DFT results

YInSSe2, two-dimensional crystal | PW91 (remark: doubtful) | ionisation energy: 6.92 eV